Computed values

formula & case & theory & remark & result \\
\hline
reaction Ru(CH2CHCHCH2)(PhEt)* → Ru(CH2CHCHCH)(PhEt)* + H* on Ru(10-15) precovered with 5.9 NH per nm² & 1.69 nm² cell, PhEt: ethylbenzene & harmonic transition-state theory on RPBE//rev-vdW-DF2 & the layer rearranges into a higher form than its reference, and a lower one may exist; the search may have missed a lower arrangement of the layer; may be too fast, as any rise to the separated fragments isn't counted; the reactant is unbound in this method, so this means little & decadic logarithm of the forward rate coefficient in s⁻¹ at 200 °C 5.2; decadic logarithm of the forward rate coefficient in s⁻¹ at 300 °C 6.6; decadic logarithm of the forward rate coefficient in s⁻¹ at 400 °C 7.5 \\
the reaction SiHCl3* → SiCl3* + H* on Si-terminated NbSi2(10-12) precovered with 3.9 N(CH3)2 per nm² & 1.53 nm² cell & harmonic transition-state theory on rev-vdW-DF2 & this method missed its lab check on clean surfaces' barriers; the surface itself rearranges; the barrier may be too low, as DFT didn't follow the whole path; may be too fast, as any rise to the separated fragments isn't counted & decadic logarithm of the forward rate coefficient in s⁻¹ at 200 °C 4.1; decadic logarithm of the forward rate coefficient in s⁻¹ at 300 °C 5.5; decadic logarithm of the forward rate coefficient in s⁻¹ at 400 °C 6.6; log10 γ (reaction probability per gas-phase collision with the surface, no blocking by the layer, 300 °C) -7.3 \\
reaction Rh(acac)(cod)* → Rh(acac)* + cod* on Rh(111) precovered with 5.1 H per nm² & 1.57 nm² cell, acac: acetylacetonate, cod: 1,5-cyclooctadiene & harmonic transition-state theory on optB88-vdW//rev-vdW-DF2 & the same calculation in rev-vdW-DF2 missed its lab check on clean surfaces' barriers; only an estimate, as no saddle converged; may be too fast, as any rise to the separated fragments isn't counted & decadic logarithm of the forward rate coefficient in s⁻¹ at 200 °C -3.1; decadic logarithm of the forward rate coefficient in s⁻¹ at 300 °C 0.2; decadic logarithm of the forward rate coefficient in s⁻¹ at 400 °C 2.5 \\
reaction SiCl3OH* → SiCl3* + OH* on Si-terminated tetragonal WSi2(112) precovered with 12.9 O per nm² & supercell area of 1.24 nm² & harmonic transition-state theory on rev-vdW-DF2 & this method missed its lab check on clean surfaces' barriers; the surface itself rearranges; it may split as it lands; may include a further rebuilding of the surface; only an estimate, as no saddle converged & decadic logarithm of the forward rate coefficient in s⁻¹ at 200 °C -5.6; decadic logarithm of the forward rate coefficient in s⁻¹ at 300 °C -2.2; decadic logarithm of the forward rate coefficient in s⁻¹ at 400 °C 0.2 \\
splitting of surface-bound N2H4 into 2 surface-bound NH2 fragments on the (211) face of iridium already carrying 1.8 CH2CHCH2 per square nanometer & supercell area of 1.09 nm² & harmonic transition-state theory on rev-vdW-DF2 & this method missed its lab check on clean surfaces' barriers & decadic logarithm of the forward rate coefficient in s⁻¹ at 200 °C 11.5; decadic logarithm of the forward rate coefficient in s⁻¹ at 300 °C 11.8; decadic logarithm of the forward rate coefficient in s⁻¹ at 400 °C 12.1; log10 of the reverse rate coefficient in s⁻¹ per surface site at 300 °C, for unit coverages of the reacting species -10.6 \\
reaction tmm* → CH2CCH2* + CH2* on Hf/N-terminated HfN(100) & tmm: trimethylenemethane & harmonic transition-state theory on RPBE//rev-vdW-DF2 & - & decadic logarithm of the forward rate coefficient in s⁻¹ at 200 °C -8.6; decadic logarithm of the forward rate coefficient in s⁻¹ at 300 °C -4.8; decadic logarithm of the forward rate coefficient in s⁻¹ at 400 °C -2.1; log10 of the reverse rate coefficient in s⁻¹ per surface site at 300 °C, for unit coverages of the reacting species 5.7 \\
dissociation of adsorbed Co(CH2CHCH2)(CO)3 into adsorbed Co(CO)3 and CH2CHCH2 on Si-terminated CoSi2(111) with 8.1 preadsorbed H atoms per nm² & supercell area of 1.49 nm² & harmonic transition-state theory on r2SCAN+rVV10//rev-vdW-DF2 & the same calculation in rev-vdW-DF2 missed its lab check on clean surfaces' barriers; the layer has a lower arrangement that the search missed; a lower path may have been missed; may be too fast, as any rise to the separated fragments isn't counted & decadic logarithm of the forward rate coefficient in s⁻¹ at 200 °C 8.5; decadic logarithm of the forward rate coefficient in s⁻¹ at 300 °C 9.5; decadic logarithm of the forward rate coefficient in s⁻¹ at 400 °C 10.1 \\
dissociation of MoO2* into MoO* and O* on the Si-terminated (112) surface of tetragonal MoSi2 precovered with 16.9 Si/nm² & supercell area of 1.24 nm² & harmonic transition-state theory on RPBE//rev-vdW-DF2 & the surface itself rearranges; the layer rearranges into a lower form than its reference; the layer has a lower arrangement that the search missed; the barrier may be far too high, as the path may not begin at the reactant's lowest pose; the saddle has no imaginary mode on a rigid slab; counts from the reactant's rearranged layer & decadic logarithm of the forward rate coefficient in s⁻¹ at 200 °C 8.6; decadic logarithm of the forward rate coefficient in s⁻¹ at 300 °C 9.3; decadic logarithm of the forward rate coefficient in s⁻¹ at 400 °C 9.8; log10 of the reverse rate coefficient in s⁻¹ per surface site at 300 °C, for unit coverages of the reacting species 6.8 \\
elementary step CH3OH* → CH3* + OH* over Mo(110) in the presence of 2.9 preadsorbed (CH3)3CN species per nm² & supercell area of 1.75 nm² & harmonic transition-state theory on optB88-vdW//rev-vdW-DF2 & the same calculation in rev-vdW-DF2 missed its lab check on clean surfaces' barriers; a structure isn't fully relaxed; a lower path, on which other bonds change too, may exist & decadic logarithm of the forward rate coefficient in s⁻¹ at 200 °C 2.9; decadic logarithm of the forward rate coefficient in s⁻¹ at 300 °C 4.8; decadic logarithm of the forward rate coefficient in s⁻¹ at 400 °C 6.2; log10 of the reverse rate coefficient in s⁻¹ per surface site at 300 °C, for unit coverages of the reacting species -13.6; log10 γ (reaction probability per gas-phase collision with the surface, no blocking by the layer, 300 °C) -7.3 \\
CF2O(ads) → CF2(ads) + O(ads) on the Pt(111) surface & - & harmonic transition-state theory on rev-vdW-DF2 & this method missed its lab check on barriers & decadic logarithm of the forward rate coefficient in s⁻¹ at 200 °C -3.6; decadic logarithm of the forward rate coefficient in s⁻¹ at 300 °C -1.0; decadic logarithm of the forward rate coefficient in s⁻¹ at 400 °C 0.7; log10 of the reverse rate coefficient in s⁻¹ per surface site at 300 °C, for unit coverages of the reacting species 4.9; base-10 logarithm of the reactive sticking coefficient at 300 °C -14.5 \\
reaction Al(iPr-amd)I2* → Al(iPr-amd)I* + I* on Al/Cu-terminated θ-CuAl2(101) & iPr-amd: N,N'-diisopropylacetamidinate & harmonic transition-state theory on RPBE//rev-vdW-DF2 & the reactant is unbound in this method, so this means little & decadic logarithm of the forward rate coefficient in s⁻¹ at 200 °C 13.0; decadic logarithm of the forward rate coefficient in s⁻¹ at 300 °C 13.1; decadic logarithm of the forward rate coefficient in s⁻¹ at 400 °C 13.1 \\
CH3NCH* → CH3N* + CH* on Al-terminated NiAl(100) & - & harmonic transition-state theory on optB88-vdW//rev-vdW-DF2 & the same calculation in rev-vdW-DF2 missed its lab check on barriers & decadic logarithm of the forward rate coefficient in s⁻¹ at 200 °C 2.7; decadic logarithm of the forward rate coefficient in s⁻¹ at 300 °C 4.7; decadic logarithm of the forward rate coefficient in s⁻¹ at 400 °C 6.1; log10 of the reverse rate coefficient in s⁻¹ per surface site at 300 °C, for unit coverages of the reacting species 2.4 \\
the reaction Ru(Me-amd)2* → Ru(CH3NC(CH3)NCH2)(Me-amd)* + H* on Al/Ru-terminated RuAl(110) & Me-amd: N,N'-dimethylacetamidinate & harmonic transition-state theory on optB88-vdW//rev-vdW-DF2 & the same calculation in rev-vdW-DF2 missed its lab check on barriers & decadic logarithm of the forward rate coefficient in s⁻¹ at 200 °C 6.6; decadic logarithm of the forward rate coefficient in s⁻¹ at 300 °C 7.7; decadic logarithm of the forward rate coefficient in s⁻¹ at 400 °C 8.5; log10 of the reverse rate coefficient in s⁻¹ per surface site at 300 °C, for unit coverages of the reacting species 4.9 \\
elementary step SiH2Cl2* → SiHCl2* + H* on NiSi(111) (Ni/Si termination) precovered with 1.9 cyclopentadienyl (Cp) per nm² & supercell area of 1.54 nm² & harmonic transition-state theory on RPBE//rev-vdW-DF2 & an adsorbed state may be short-lived; getting through the layer probably has a higher barrier; no saddle, as the path falls straight to the products; the reactant is unbound in this method, so this means little & decadic logarithm of the forward rate coefficient in s⁻¹ at 200 °C 11.1; decadic logarithm of the forward rate coefficient in s⁻¹ at 300 °C 11.1; decadic logarithm of the forward rate coefficient in s⁻¹ at 400 °C 11.1 \\
the reaction cyclo[CH2CH2CH2CH2CH]* → cyclo[CH2CH2CH2CHCH]* + H* on Si-terminated Mo5Si3(110) & - & harmonic transition-state theory on optB88-vdW//rev-vdW-DF2 & the same calculation in rev-vdW-DF2 missed its lab check on barriers & decadic logarithm of the forward rate coefficient in s⁻¹ at 200 °C 2.9; decadic logarithm of the forward rate coefficient in s⁻¹ at 300 °C 4.6; decadic logarithm of the forward rate coefficient in s⁻¹ at 400 °C 5.8; log10 of the reverse rate coefficient in s⁻¹ per surface site at 300 °C, for unit coverages of the reacting species -0.3 \\
dissociation of adsorbed AlClI2 into AlClI* and I* on Al-terminated ZrAl3(110) (D0₂₃ structure) & - & harmonic transition-state theory on rev-vdW-DF2 & this method missed its lab check on barriers; the saddle is mainly another motion than the bond's breaking & decadic logarithm of the forward rate coefficient in s⁻¹ at 200 °C 12.0; decadic logarithm of the forward rate coefficient in s⁻¹ at 300 °C 12.1; decadic logarithm of the forward rate coefficient in s⁻¹ at 400 °C 12.1; log10 of the reverse rate coefficient in s⁻¹ per surface site at 300 °C, for unit coverages of the reacting species 10.4; base-10 logarithm of the reactive sticking coefficient at 300 °C 0.0 \\